{"formula": "4H-CSi", "sg": "P6_3mc", "case": "antisite C on the Si sublattice complexed with an interstitial H atom, at the k site of Si, total magnetic moment 1 μ_B for q = 0 and 0 μ_B for q = -1", "xc": "HSE", "remark": "such barriers missed their lab check, and real ones can be far lower", "classical capture barrier from the configuration-coordinate curves (electron capture at charge 0) [eV]": 0.02, "Marcus capture barrier (electron capture at charge 0) [eV]": 0.00, "Marcus capture barrier (hole capture at charge -1) [eV]": 1.55}
{"formula": "bixbyite In2O3", "sg": "Ia-3", "case": "vacancy of In, on the In site with 6 O neighbours at a mean 2.19 Å, net spin 1 μB at charge 0 and 0 μB at charge -1", "xc": "DD-r2SCAN", "remark": "one charge is never the lowest (negative U); such barriers missed their lab check, and real ones can be far lower", "classical capture barrier from the configuration-coordinate curves (electron capture at charge 0) [eV]": 0.06, "Marcus capture barrier (electron capture at charge 0) [eV]": 0.06}
{"formula": "InGaZnO4", "sg": "P2/m", "case": "Co on Ga's site, with its cations ordered, net spin 4 μB at charge 0 and 3 μB at charge -1", "xc": "r²SCAN", "remark": "from an extrapolated curve; such barriers missed their lab check, and real ones can be far lower", "classical capture barrier from the configuration-coordinate curves (hole capture at charge -1) [eV]": 0.17}
{"formula": "β-N4Si3", "sg": "P6_3/m", "case": "vanadium dopant on a Si site, M_tot = 1 μ_B at q = 0, M_tot = 2 μ_B at q = -1", "xc": "r²SCAN", "remark": "such barriers missed their lab check, and real ones can be far lower", "classical capture barrier from the configuration-coordinate curves (electron capture at charge 0) [eV]": 1.31, "Marcus capture barrier (electron capture at charge 0) [eV]": 1.23, "Marcus capture barrier (hole capture at charge -1) [eV]": 0.93}
{"formula": "diamond cubic Si", "sg": "Fd-3m", "case": "Mg on Si's site, net spin 1 μB at charge -1 and 0 μB at charge -2", "xc": "HSE", "remark": "from an extrapolated curve; such barriers missed their lab check, and real ones can be far lower", "classical capture barrier from the configuration-coordinate curves (hole capture at charge -2) [eV]": 0.99}
{"formula": "GaN", "case": "Mn dopant on a Ga site, M_tot = 2 μ_B at q = +2, M_tot = 3 μ_B at q = +1", "xc": "HISS", "remark": "such barriers missed their lab check, and real ones can be far lower", "classical capture barrier from the configuration-coordinate curves (hole capture at charge +1) [eV]": 0.02, "Marcus capture barrier (hole capture at charge +1) [eV]": 0.03}
{"formula": "m-HfO2", "case": "Li dopant on a Hf site, M_tot = 3 μ_B at q = +2, M_tot = 2 μ_B at q = +1", "xc": "HISS", "remark": "the same atoms are lower as another defect; the spin is unsure; the host also self-traps holes; from an extrapolated curve; such barriers missed their lab check, and real ones can be far lower", "classical capture barrier from the configuration-coordinate curves (hole capture at charge +1) [eV]": 0.07, "Marcus capture barrier (hole capture at charge +1) [eV]": 0.07}
{"formula": "alpha-quartz O2Si", "sg": "P3_221", "case": "Si-site vacancy, N↑ − N↓ equivalent to 0 μB at q = 0 and 1 μB at q = -1, higher-lying local minimum at q = -1", "xc": "HISS", "remark": "a lower electronic state was found; one charge is never the lowest (negative U); one vibration describes it poorly; from an extrapolated curve; such barriers missed their lab check, and real ones can be far lower", "classical capture barrier from the configuration-coordinate curves (electron capture at charge 0) [eV]": 0.09, "Marcus capture barrier (electron capture at charge 0) [eV]": 0.03, "Marcus capture barrier (hole capture at charge -1) [eV]": 0.01}
{"formula": "AlN", "case": "interstitial H atom, M_tot = 1 μ_B at q = 0, M_tot = 0 μ_B at q = -1", "xc": "HSE", "remark": "one charge is never the lowest (negative U); such barriers missed their lab check, and real ones can be far lower", "classical capture barrier from the configuration-coordinate curves (electron capture at charge 0) [eV]": 0.57, "Marcus capture barrier (electron capture at charge 0) [eV]": 0.69, "classical capture barrier from the configuration-coordinate curves (hole capture at charge -1) [eV]": 0.49, "Marcus capture barrier (hole capture at charge -1) [eV]": 0.22}
{"formula": "sinoite (N2OSi2)", "case": "Si-site vacancy, M_tot = 1 μ_B at q = -3, M_tot = 0 μ_B at q = -4", "xc": "HSE", "remark": "an unsure charge correction; such barriers missed their lab check, and real ones can be far lower", "classical capture barrier from the configuration-coordinate curves (electron capture at charge -3) [eV]": 0.33, "Marcus capture barrier (electron capture at charge -3) [eV]": 0.41}
{"formula": "alpha-Al2O3", "case": "interstitial Au atom, M_tot = 0 μ_B at q = +5, M_tot = 1 μ_B at q = +4", "xc": "HISS", "remark": "the same atoms are lower as another defect; one charge is never the lowest (negative U); an unsure charge correction; such barriers missed their lab check, and real ones can be far lower", "classical capture barrier from the configuration-coordinate curves (hole capture at charge +4) [eV]": 0.14, "Marcus capture barrier (hole capture at charge +4) [eV]": 0.14}
{"formula": "CuAu-type As2GaIn", "case": "antisite In on the As sublattice, M_tot = 1 μ_B at q = +1, M_tot = 0 μ_B at q = 0", "xc": "r²SCAN", "remark": "such barriers missed their lab check, and real ones can be far lower", "classical capture barrier from the configuration-coordinate curves (electron capture at charge +1) [eV]": 0.00, "classical capture barrier from the configuration-coordinate curves (hole capture at charge 0) [eV]": 0.01}
{"formula": "diamond-cubic Ge", "sg": "Fd-3m", "case": "Mn on Ge's site, net spin 4 μB at charge -1 and 5 μB at charge -2", "xc": "HISS", "remark": "such barriers missed their lab check, and real ones can be far lower", "classical capture barrier from the configuration-coordinate curves (electron capture at charge -1) [eV]": 0.70, "Marcus capture barrier (electron capture at charge -1) [eV]": 0.94, "Marcus capture barrier (hole capture at charge -2) [eV]": 0.45}
{"formula": "HfO4Si", "sg": "I4_1/amd", "case": "P dopant on a Si site, M_tot = 0 μ_B at q = -1, M_tot = 1 μ_B at q = -2", "xc": "r²SCAN", "remark": "it has rearranged away from the named sites; one charge is never the lowest (negative U); the carrier changes its orbital on the way; one charge would lose its carrier to a band; from an extrapolated curve; such barriers missed their lab check, and real ones can be far lower", "classical capture barrier from the configuration-coordinate curves (electron capture at charge -1) [eV]": 0.71, "Marcus capture barrier (electron capture at charge -1) [eV]": 0.65, "Marcus capture barrier (hole capture at charge -2) [eV]": 1.82}
{"formula": "monoclinic ZrO2", "sg": "P21/c", "case": "Hg on Zr's site, net spin 1 μB at charge -3 and 0 μB at charge -4", "xc": "DD-r2SCAN", "remark": "one charge is never the lowest (negative U); it has rearranged away from the named sites; such barriers missed their lab check, and real ones can be far lower", "classical capture barrier from the configuration-coordinate curves (electron capture at charge -3) [eV]": 0.02, "Marcus capture barrier (electron capture at charge -3) [eV]": 0.03}
{"formula": "β-Ga2O3", "sg": "C2/m", "case": "Hg on Ga's site, on the Ga site with 6 O neighbours at a mean 2.00 Å, net spin 2 μB at charge +1 and 1 μB at charge 0", "xc": "r²SCAN", "remark": "from an extrapolated curve; such barriers missed their lab check, and real ones can be far lower", "classical capture barrier from the configuration-coordinate curves (electron capture at charge +1) [eV]": 1.14, "Marcus capture barrier (electron capture at charge +1) [eV]": 1.17}
{"formula": "HfO4Zr", "sg": "Pc", "case": "Pt dopant on a Hf site, M_tot = 1 μ_B at q = +1, M_tot = 0 μ_B at q = 0", "xc": "r²SCAN", "remark": "the host also self-traps holes; from an extrapolated curve; such barriers missed their lab check, and real ones can be far lower", "classical capture barrier from the configuration-coordinate curves (hole capture at charge 0) [eV]": 0.02, "Marcus capture barrier (hole capture at charge 0) [eV]": 0.03}